DFT results

Within SOGGA, Hf2Al in P-62m is found to have a ΔHf of -0.20 eV per atom.
rhombohedral zinc gallium aluminum oxide (Zn3GaAlO6) in R3m was studied in BEEF-vdW, where its ΔHf equals -1.85 eV per atom.
WMoPt4 in P4/mmm was studied in SevenNet-l3i5 (machine-learned potential), where its ΔHf equals -0.24 eV per atom.
Within r2SCAN, orthorhombic zirconium titanium molybdenum nitride (ZrTiMoN3) in Imm2 is found to have a ΔHf of -1.37 eV per atom.
hexagonal zirconium gold aluminum silicide (Zr3AuAl3Si2) in P-62m was studied in LDA, where its ΔHf equals -0.71 eV per atom.
orthorhombic intermetallic Ir2Ni in Immm was studied in RPA@r²SCAN, where its ΔHf equals 0.00 eV per atom.
InGaNSb in Pmn21 was studied in PBEsol, where its ΔHf equals 0.07 eV per atom.
monoclinic MgGe4Se5 in C2/m was studied in PBEsol, where its ΔHf equals -0.43 eV per atom.
Within PBEsol, Rb2AcYTe3S in Pm is found to have a ΔHf of -1.49 eV per atom.
Ti2WB2 in P4/mbm was studied in PBEsol, where its ΔHf equals -0.70 eV per atom.
monoclinic Sr2Ca2Mg2P2BiSb in Cm was studied in PET-OMAD-S (machine-learned potential), where its ΔHf equals -0.98 eV per atom.
Rb4AuI2Cl in P2/m was studied in r²SCAN+D4, where its ΔHf equals -1.54 eV per atom.
HfRu2Si2 in I4/mmm was studied in RPA@r²SCAN, where its ΔHf equals -0.66 eV per atom.
Within r2SCAN, cubic cesium strontium iridium hydride (CsSrIrH6) in F-43m is found to have a ΔHf of -0.53 eV per atom.
As measured, MgV2O6 (C2/m) has a formation enthalpy of -526.19 kcal/mol, or -2.5353 eV/atom (298 K). monoclinic magnesium vanadium oxide (MgV2O6) in C2/m was studied in RPA@r²SCAN (remark: doubtful: it includes the strain energy of another functional's geometry), where its ΔHf equals -2.50 eV per atom.
Within r2SCAN, tetragonal strontium nickel silicide (SrNiSi) in P4/nmm is found to have a ΔHf of -0.52 eV per atom.
Within MS2, MoGe in Pm-3m is found to have a ΔHf of 0.04 eV per atom.
cubic intermetallic Nb3Pd in Pm-3n was studied in HSE06 (remark: doubtful: it includes the strain energy of another functional's geometry), where its ΔHf equals -0.21 eV per atom.
Within HSE06, cubic intermetallic HfAuCd2 in F-43m is found to have a ΔHf of -0.16 eV per atom.
rhombohedral MgZn4Se3Te2 in R3m was studied in LDA (remark: doubtful: it includes the strain energy of another functional's geometry), where its ΔHf equals -0.58 eV per atom.
Within r2SCAN, orthorhombic intermetallic Mo3WIr2Cu2 in C222 is found to have a ΔHf of 0.09 eV per atom.
rhombohedral intermetallic HfRu2Al in R-3m was studied in r2SCAN, where its ΔHf equals -0.79 eV per atom.
Within r2SCAN, rhombohedral lithium barium antimonide (Li4BaSb2) in R-3m is found to have a ΔHf of -0.94 eV per atom.
In experiments on GaN (P63mc), the formation enthalpy is -37.7 kcal/mol (N2 equilibrium pressure). tetragonal gallium nitride (GaN) in P42/mnm was studied in optB88-vdW (remark: doubtful: it includes the strain energy of another functional's geometry), where its ΔHf equals -0.49 eV per atom.